Computed values

According to r²SCAN, a Zn atom (neighbours O at 1.89, 2.06, 2.07, 2.07 and 2.31 Å; nearest metal In at 2.98 Å; 3.09 Å from the defect) at interstitial H (charge +1; as a hydroxyl; nearest metals Zn at 2.3 Å, In at 2.5 Å, Zn at 2.6 Å, Ga at 2.6 Å and Zn at 2.8 Å) in InGaZnO4 in the amorphous phase (remark: not checked against measurements; a learned potential made the glass; without the cell's charged background, about 0.2 eV higher per unit of positive charge; with the core hole its sign may differ) has a Zn 1s binding energy shift in the initial-state approximation, relative to the Zn mean in the pristine film of 0.28 eV and an initial-state contribution to the Zn 1s binding energy shift, referenced to the same atom with no defect present of 0.27 eV. According to r2SCAN+rVV10, the reaction O-H* + HfCp(OMe)3 → O-Hf(OMe)3* + CpH (HfCp(OMe)3 = (cyclopentadienyl)trimethoxohafnium) on methylated a-SiO2 representing SiOCH, with surface densities of 2.8 nm⁻² for Si-CH3 and 1.4 nm⁻² for OH (lateral cell area: 1.45 nm²) (remark: one patch of a glass that a learned potential made; the slab may have a lower form) has a r(Hf–O) for the bond formed, product structure of 1.97 Å. At the HISS + one-dimensional multiphonon theory with HSE06 coupling level, a technetium dopant on a hafnium site in monoclinic HfO2 (net spin moment: 0 μB for charge +3, 1 μB for charge +2) (remark: the host also self-traps holes; the repulsion is overstated; depends on where the coupling is taken; such values missed their lab check badly, and real capture can be far faster) shows a σp (direct multiphonon, 300 K, q = +2) of 1.1e-23 cm². According to r2SCAN+rVV10//rev-vdW-DF2, the reaction between 1 mol of MoBr4 gas and 4/3 mol of (CH3)2NNH2 gas giving 1 mol of solid Mo, 4/3 mol of CH3NCH2 gas, 2/3 mol of N2 gas and 4 mol of HBr gas (remark: this method missed its lab check, putting depositions too far uphill) has a reaction energy (electronic) of 2.20 eV, a free energy of reaction, ΔGr, at 200 °C and a partial pressure of 1 bar for each gas of -0.76 eV, a free energy of reaction, ΔGr, at 300 °C and a partial pressure of 1 bar for each gas of -1.26 eV and a free energy of reaction, ΔGr, at 400 °C and a partial pressure of 1 bar for each gas of -1.75 eV. According to r2SCAN ΔSCF on r2SCAN+rVV10 geometries, an N atom (in C6H18N3Sn; bonded to 2 C and Sn) of reacted Sn(NMe2)4 (split into C6H18N3Sn (on Ru) and C2H6N (on Ru)) on adsorbate-free Ru (0001) facet (coverage 0.99 × 10¹⁴ cm⁻²) (remark: its lab check passed, but had no case like this; other products may be lower; the hole is probably overscreened in this small cell; a charge-transfer final state, so the main line may lie higher) has a binding energy of the N 1s photoemission line (zero at the Fermi level, calibrated using one measured line) of 398.02 eV. At the r2SCAN+rVV10 level, the etch step (*Si)2(*SiH)Si(OH) + HCl(g) → (*Si)(*SiH)SiCl(OH) + *SiH (HCl breaking the Si-Si back bond) on Si(100)-(2×1) with one OH and one H on each dimer, all OH on the same side of the dimer row (lateral cell area of 1.18 nm²) (remark: this method missed its lab check on barriers; a lower path may exist) shows an E(TS) − E(adsorbed state) of 2.26 eV, a TS energy relative to separated reactants of 1.73 eV and a backward reaction barrier of 2.22 eV. At the rev-vdW-DF2 level, CH2C(O)CHCC/CoSi2(111) (Si-terminated) shows a C–O bond distance in the adsorbate of 1.38 Å. At the LAK on r2SCAN geometries level, an O atom (bonded to 2 In and 2 Zn; 2.93 Å from the defect) at interstitial H (charge -1; as H on metal; nearest metals In at 1.7 Å, In at 2.1 Å, In at 3.1 Å, Ga at 3.2 Å and Ga at 3.4 Å) in amorphous mixed oxide of indium, gallium and zinc in the atomic proportions 4:1:1 (remark: such values missed their lab check; a learned potential made the glass; usually not the lowest form at this charge) shows a ¹⁷O quadrupolar coupling constant C_Q of 2.35 MHz. According to RPBE-D3//r2SCAN+rVV10, Hf(NEt2)4 adsorbed on β-Si3N4(0001) with 6.0 NH2 and 6.0 NH per nm² (molecularly adsorbed at 0.67 per nm²) (remark: not checked against measurements) has an adsorption energy (negative if bound) of -1.06 eV.